Calculations on the band of the Si-O stretch of OH bonded to Si (mixed with the bend of OH bonded to Si; motion of the slab's own bonds; 6 modes per cell) at the reacting site before the step O-H* + SiMe2(NMe2)2 → O-SiMe2(NMe2)* + HNMe2 on α-cristobalite SiO2(101) with 4.9 single silanols per nm² (1.6 nm² cell) with rev-vdW-DF2 (remark: such values missed their lab check in r2SCAN+rVV10) yield an intensity-weighted ⟨ν̃_harm⟩ of 895 cm^-1.
Calculations on the band of the N-N stretch of NH2 bonded to N (one mode per cell) at the reacting site after the step N-MoF5* + N2H4 → N-MoF4(NHNH2)* + HF (earlier: MoF6 binds at N-H and loses F as HF; one surface proton had also moved) on β-Si3N4(0001) with 6.0 NH2 and 6.0 NH per nm² (1.5 nm² cell) with rev-vdW-DF2 (remark: such values missed their lab check in r2SCAN+rVV10; the product may have lower forms) yield a harmonic frequency of 1173 cm^-1.
With DFT (PBEsol), we obtain for the band of the bend of OH bonded to two Hf (the 5th highest in wavenumber of 6 such; one mode per cell) on HfO₂ (amorphous, surface OH: 6.7 nm⁻²) (supercell cross-section 1.2 nm²) (remark: such values missed their lab check in r2SCAN+rVV10; one small patch, and a learned potential made the glass) a harmonic frequency of 650 cm^-1.
With r2SCAN+rVV10, we obtain for the band of the C-H stretch of CH3 bonded to C (the lower in wavenumber of 2 such; one mode per cell) at the reacting site after the step Pt(MeCp)Me3 → Pt(MeCp)Me2* + Me* on bare Ir(111) (1.0 nm² cell) (remark: such values missed their lab check in r2SCAN+rVV10; other bonds also changed, which the equation doesn't show; the product may have lower forms) a harmonic frequency of 2843 cm^-1, a 0→1 transition wavenumber (Morse oscillator estimate) of 2714 cm^-1 and a harmonic frequency of the deuterated isotopologue (D replacing H) of 2067 cm^-1.
Calculations on the band of the scissor of SiH2 bonded to Cl and Si (one mode per cell) at the reacting site after the step SiH2Cl2(g) → SiH2Cl* + Cl* (at two neighbouring top atoms (bare Si and bare Si)) on (111)-oriented silicon with hydrogen surface termination outside the reaction site (supercell cross-section 1.2 nm²) with DFT (PBEsol) (remark: the product may have lower forms) yield a harmonic frequency of 872 cm^-1.
With HSE06 at r2SCAN's lattice, we obtain for a C–Mg defect pair (Cᵢ–Mg_Si) in 4H-SiC (4H polytype, charge +1, Cs symmetry, local vibrational mode: the 3rd highest of 8, mostly of atoms other than the defect's C and Mg) (remark: may lie within the host's longitudinal optical band) a harmonic vibrational frequency of 987 cm^-1.
Calculations on the band of the symmetric C-H stretch of CH3 bonded to C (2 modes per cell) at the reacting site after the step Ru(dmbd)(CO)3 → Ru(dmbd)(CO)2* + CO* (dmbd = 2,3-dimethylbutadiene) on pristine W(110) (supercell cross-section 1.1 nm²) with r2SCAN+rVV10 (remark: such values missed their lab check in r2SCAN+rVV10; the product may have lower forms) yield an intensity-weighted ⟨ν̃_harm⟩ of 3002 cm^-1, a 0→1 transition wavenumber (Morse oscillator estimate) of 2871 cm^-1 and a harmonic frequency of the deuterated isotopologue (D replacing H) of 2160 cm^-1.
Calculations on a N–Hf defect pair (N_O–Hf_La) in A-type La₂O₃ (charge -2, at a 4-fold site of O, C1 but nearly Cs symmetry, local vibrational mode: the 2nd highest of 2, mainly a stretch of Hf-N) with PBEsol at r2SCAN's lattice (remark: its lab check passed, but had no case like this; may lie within the host's longitudinal optical band) yield a harmonic vibrational frequency of 550 cm^-1.
With RPBE at r2SCAN's lattice, we obtain for a vacancy of O next to interstitial H in alpha-SnO [P4/nmm] (charge +1, Cs but nearly D2d symmetry, local vibrational mode: the highest of 3) (remark: the H fills the vacancy) a harmonic mode frequency ω (72-site supercell, Brillouin zone sampled at one point) of 843 cm^-1.
Calculations on a vacancy–O defect pair (V_Al–O_As) in aluminum arsenide AlAs (charge 0, C3v symmetry, local vibrational mode: the 3rd highest of 5, mostly of atoms other than the defect's O, 2-fold degenerate, in a phonon gap) with DFT (r2SCAN) (remark: its lab check passed, but had no case like this; the ground state's spin is unsure) yield a harmonic vibrational frequency of 312 cm^-1 and a harmonic mode frequency ω (64-site supercell, Brillouin zone sampled at one point) of 313 cm^-1.
With DFT (PBEsol), we obtain for the band of the Hf-O stretch of O bonded to Hf and two Zn (mixed with the symmetric Zn-O stretch of O bonded to Hf and two Zn; one mode per cell) at the reacting site before the step O-H* + O-HfCl3* → (O)2HfCl2* + HCl (earlier: HfCl4 binds at O-H and loses Cl as HCl) on InGaZnO₄ (amorphous, surface OH: 6.9 nm⁻²) (supercell cross-section 1.2 nm²) (remark: such values missed their lab check in r2SCAN+rVV10; one small patch, and a learned potential made the glass) a harmonic frequency of 701 cm^-1.
Calculations on the band of the torsion of CH3 bonded to Si (one mode per cell) at the reacting site after the step SiMe3(NMe2) → SiMe3* + NMe2* on bare GaN(101̄0) surface (supercell cross-section 1.0 nm²) with DFT (PBEsol) (remark: the product may have lower forms) yield a harmonic frequency of 325 cm^-1.